Calculated properties

| compound | system | method | remark | result |
|---|---|---|---|---|
| bare Cu(111) surface | tricarbonyl(trimethylenemethane)ruthenium adsorbed on a full inhibitor layer of 1,3-dimethylimidazol-2-ylidene (bound by IMe → C5H7N2* + ½ H2; 3.4 per nm²), less one molecule per cell,, A = 1.48 nm² per cell | transition-state theory on optB88-vdW//r2SCAN+rVV10 | not checked against measurements; with estimated vibrations | Arrhenius activation energy of molecular desorption (250 °C) 0.56 eV; log10 of the rate constant of molecular desorption in s⁻¹ (150 °C) 10.8; log10 of the rate constant of molecular desorption in s⁻¹ (250 °C) 12.1; log10 of the rate constant of molecular desorption in s⁻¹ (350 °C) 13.0 |
| amorphous HfO2 with 6.7×10¹⁴ OH/cm² | (cyclopentadienyl)tris(dimethylamido)hafnium adsorbed on a full inhibitor layer of butylphosphonic acid (bound by BuPO3H2 + OH* → PC4H10O3* + H2O; 3.3 per nm²), less one molecule per cell,, A = 1.19 nm² per cell | transition-state theory on rev-vdW-DF2//r2SCAN+rVV10 | not checked against measurements; one patch of a glass that a learned potential made; with estimated vibrations | Arrhenius activation energy of molecular desorption (250 °C) 0.94 eV; log10 of the rate constant of molecular desorption in s⁻¹ (150 °C) 7.9; log10 of the rate constant of molecular desorption in s⁻¹ (250 °C) 10.0; log10 of the rate constant of molecular desorption in s⁻¹ (350 °C) 11.5 |
| methylated amorphous SiO2 with 2.8 Si-CH3/nm² and 1.4 OH/nm² (model of SiOCH) | hydridodimethylaluminium adsorbed, A = 1.45 nm² per cell | transition-state theory on HSE06-D3(BJ)//r2SCAN+rVV10 | not checked against measurements; one patch of a glass that a learned potential made; the slab may have a lower form | Arrhenius activation energy of molecular desorption (250 °C) 1.05 eV; log10 of the rate constant of molecular desorption in s⁻¹ (150 °C) 5.2; log10 of the rate constant of molecular desorption in s⁻¹ (250 °C) 7.6; log10 of the rate constant of molecular desorption in s⁻¹ (350 °C) 9.2; log10 of the rate constant of molecular desorption in s⁻¹ (450 °C) 10.4 |
| amorphous Si3N4 with 4.3 NH2 and 4.3 NH per nm² | RuO4 adsorbed on a full inhibitor layer of HCOOH (bound by HCOOH + NH2* → CHO2* + NH3; 4.3 per nm²), less one molecule per cell,, 1.16 nm² cell | transition-state theory on HSE06-D3(BJ)//r2SCAN+rVV10 | not checked against measurements; one patch of a glass that a learned potential made; the slab has a lower form; with estimated vibrations | Arrhenius activation energy of molecular desorption (250 °C) 0.50 eV; log10 of the rate constant of molecular desorption in s⁻¹ (150 °C) 9.4; log10 of the rate constant of molecular desorption in s⁻¹ (250 °C) 10.6; log10 of the rate constant of molecular desorption in s⁻¹ (350 °C) 11.4 |
| bare W(110) surface | bis(cyclopentadienyl)dihydridomolybdenum adsorbed on a full inhibitor layer of bis(dimethylamino)dimethylsilane (bound by SiMe2(NMe2)2 → SiC4H12N* + C2H6N*; 1.3 per nm²), less one molecule per cell,, A = 1.48 nm² per cell | transition-state theory on optB88-vdW//r2SCAN+rVV10 | not checked against measurements; with estimated vibrations | Arrhenius activation energy of molecular desorption (250 °C) 4.00 eV; log10 of the rate constant of molecular desorption in s⁻¹ (150 °C) -29.8; log10 of the rate constant of molecular desorption in s⁻¹ (250 °C) -20.6; log10 of the rate constant of molecular desorption in s⁻¹ (350 °C) -14.5 |
| bare Mo(110) surface | MoO2Cl2 adsorbed on a full inhibitor layer of methanethiol (bound by MeSH → CH3S* + ½ H2; 7.8 per nm²), less one molecule per cell,, A = 1.54 nm² per cell | transition-state theory on optB88-vdW//r2SCAN+rVV10 | not checked against measurements; the inhibitors move aside, over an unknown barrier; with estimated vibrations | Arrhenius activation energy of molecular desorption (400 °C) 2.08 eV; log10 of the rate constant of molecular desorption in s⁻¹ (250 °C) -2.0; log10 of the rate constant of molecular desorption in s⁻¹ (400 °C) 2.6; log10 of the rate constant of molecular desorption in s⁻¹ (550 °C) 5.4 |
| amorphous TiO2 with 4.1×10¹⁴ OH/cm² | H2O adsorbed on a full inhibitor layer of acetylacetone (enol) (bound by Hacac + OH* → C5H7O2* + H2O; 2.0 per nm²), A = 1.46 nm² per cell | transition-state theory on rev-vdW-DF2//r2SCAN+rVV10 | r2SCAN+rVV10 missed its lab check on layers' densities and losses; one patch of a glass that a learned potential made | Arrhenius activation energy of molecular desorption (250 °C) 0.55 eV; log10 of the rate constant of molecular desorption in s⁻¹ (150 °C) 9.3; log10 of the rate constant of molecular desorption in s⁻¹ (250 °C) 10.6; log10 of the rate constant of molecular desorption in s⁻¹ (350 °C) 11.4; log10 of the rate constant of molecular desorption in s⁻¹ (450 °C) 12.0 |
| amorphous Al2O3 with 7.2×10¹⁴ OH/cm² | Mo(C6H6)2 adsorbed on a full inhibitor layer of bis(dimethylamino)dimethylsilane (bound by SiMe2(NMe2)2 + H* → SiC4H12N* + C2H7N; 1.8 per nm²), A = 1.11 nm² per cell | transition-state theory on r2SCAN+rVV10 | not checked against measurements; a structure isn't fully relaxed; one patch of a glass that a learned potential made; the slab has a lower form; with estimated vibrations | Arrhenius activation energy of molecular desorption (250 °C) 0.51 eV; log10 of the prefactor of molecular desorption in s⁻¹ (250 °C) 16.4; log10 of the rate constant of molecular desorption in s⁻¹ (150 °C) 10.3; log10 of the rate constant of molecular desorption in s⁻¹ (250 °C) 11.5; log10 of the rate constant of molecular desorption in s⁻¹ (350 °C) 12.3 |
| bare TiSi2(001) in the C54 phase | acetylacetone (enol) adsorbed, A = 1.57 nm² per cell | transition-state theory on r2SCAN+rVV10 | not checked against measurements; the slab has a lower form | Arrhenius activation energy of molecular desorption (250 °C) 2.37 eV; log10 of the prefactor of molecular desorption in s⁻¹ (250 °C) 18.8; log10 of the rate constant of molecular desorption in s⁻¹ (150 °C) -9.5; log10 of the rate constant of molecular desorption in s⁻¹ (250 °C) -4.0; log10 of the rate constant of molecular desorption in s⁻¹ (350 °C) -0.4; log10 of the rate constant of molecular desorption in s⁻¹ (450 °C) 2.2 |
| non-crystalline RuO2 skin on Ru(0001) carrying 3.8 OH groups per nm² (native oxide of ruthenium, modelled) | aniline adsorbed, A = 1.57 nm² per cell | transition-state theory on r2SCAN+rVV10 | not checked against measurements; one patch of a glass that a learned potential made | Arrhenius activation energy of molecular desorption (250 °C) 1.77 eV; log10 of the prefactor of molecular desorption in s⁻¹ (250 °C) 18.4; log10 of the rate constant of molecular desorption in s⁻¹ (150 °C) -2.7; log10 of the rate constant of molecular desorption in s⁻¹ (250 °C) 1.4; log10 of the rate constant of molecular desorption in s⁻¹ (350 °C) 4.1; log10 of the rate constant of molecular desorption in s⁻¹ (450 °C) 6.0 |
| 4H-SiC(0001) with 1 ML of OH (one atop each surface Si) | bis(ethylcyclopentadienyl)ruthenium adsorbed, A = 0.98 nm² per cell | transition-state theory on ωB97M-V//r2SCAN+rVV10 | not checked against measurements; on the hexagonally stacked one of this polytype's two terraces | Arrhenius activation energy of molecular desorption (250 °C) 0.78 eV; log10 of the rate constant of molecular desorption in s⁻¹ (150 °C) 8.2; log10 of the rate constant of molecular desorption in s⁻¹ (250 °C) 10.0; log10 of the rate constant of molecular desorption in s⁻¹ (350 °C) 11.2; log10 of the rate constant of molecular desorption in s⁻¹ (450 °C) 12.0 |
| clean TiN(100) surface | tricarbonyl(trimethylenemethane)ruthenium adsorbed on a full inhibitor layer of N,N-dimethylaniline (bound by PhNMe2 → C8H10N* + ½ H2; 2.2 per nm²), less one molecule per cell,, A = 1.78 nm² per cell | transition-state theory on rev-vdW-DF2//r2SCAN+rVV10 | not checked against measurements; its electronic state is in doubt; with estimated vibrations | Arrhenius activation energy of molecular desorption (250 °C) 0.82 eV; log10 of the rate constant of molecular desorption in s⁻¹ (150 °C) 9.6; log10 of the rate constant of molecular desorption in s⁻¹ (250 °C) 11.5; log10 of the rate constant of molecular desorption in s⁻¹ (350 °C) 12.7 |
| amorphous Ta2O5 with 4.7 OH per nm² | acetic acid adsorbed, 1.27 nm² cell | transition-state theory on r2SCAN+rVV10 | not checked against measurements; one patch of a glass that a learned potential made; the slab has a lower form | Arrhenius activation energy of molecular desorption (250 °C) 1.51 eV; log10 of the prefactor of molecular desorption in s⁻¹ (250 °C) 18.1; log10 of the rate constant of molecular desorption in s⁻¹ (150 °C) 0.2; log10 of the rate constant of molecular desorption in s⁻¹ (250 °C) 3.6; log10 of the rate constant of molecular desorption in s⁻¹ (350 °C) 5.9; log10 of the rate constant of molecular desorption in s⁻¹ (450 °C) 7.6 |
| OH-covered Cu2O(100) (5.6 bridging OH per nm²), a model for native Cu oxide | TiCl4 adsorbed, A = 1.43 nm² per cell | transition-state theory on rev-vdW-DF2//r2SCAN+rVV10 | not checked against measurements; includes a rearrangement of the surface | Arrhenius activation energy of molecular desorption (250 °C) 0.84 eV; log10 of the rate constant of molecular desorption in s⁻¹ (150 °C) 6.5; log10 of the rate constant of molecular desorption in s⁻¹ (250 °C) 8.4; log10 of the rate constant of molecular desorption in s⁻¹ (350 °C) 9.7; log10 of the rate constant of molecular desorption in s⁻¹ (450 °C) 10.6 |
| hydroxylated m-ZrO2(-111) with 4.5 bridging OH/nm² | HfCl4 adsorbed on a full inhibitor layer of aniline (bound by aniline + OH* → C6H6N* + H2O; 2.3 per nm²), less one molecule per cell,, A = 1.33 nm² per cell | transition-state theory on rev-vdW-DF2//r2SCAN+rVV10 | not checked against measurements; with estimated vibrations | Arrhenius activation energy of molecular desorption (250 °C) 2.32 eV; log10 of the rate constant of molecular desorption in s⁻¹ (150 °C) -10.4; log10 of the rate constant of molecular desorption in s⁻¹ (250 °C) -5.1; log10 of the rate constant of molecular desorption in s⁻¹ (350 °C) -1.5 |
| bare Ru(0001) surface | methoxo(methyl)bis(methylcyclopentadienyl)hafnium adsorbed on a full inhibitor layer of pyridine (bound by pyridine → pyridine*; 2.5 per nm²), A = 1.57 nm² per cell | transition-state theory on optB88-vdW//r2SCAN+rVV10 | not checked against measurements; with estimated vibrations | Arrhenius activation energy of molecular desorption (250 °C) 0.93 eV; log10 of the rate constant of molecular desorption in s⁻¹ (150 °C) 7.7; log10 of the rate constant of molecular desorption in s⁻¹ (250 °C) 9.8; log10 of the rate constant of molecular desorption in s⁻¹ (350 °C) 11.2 |
| H/Si(100)-(2×1) at one H per dimer atom | (1,3-cyclohexadiene)(p-cymene)ruthenium adsorbed, A = 1.18 nm² per cell | transition-state theory on r2SCAN+rVV10 | not checked against measurements; crowded by its periodic images | Arrhenius activation energy of molecular desorption (250 °C) 0.65 eV; log10 of the prefactor of molecular desorption in s⁻¹ (250 °C) 18.3; log10 of the rate constant of molecular desorption in s⁻¹ (150 °C) 10.5; log10 of the rate constant of molecular desorption in s⁻¹ (250 °C) 12.0; log10 of the rate constant of molecular desorption in s⁻¹ (350 °C) 13.0 |